surface decomposition of Ir(CH2CHCCH2)* to Ir* + CH2CHCCH2* over Ir(111) was studied in optB88-vdW//rev-vdW-DF2 (remark: the same calculation in rev-vdW-DF2 missed its lab check), where its forward barrier E_a,fwd, referenced to the adsorbed reactant equals 0.54 eV.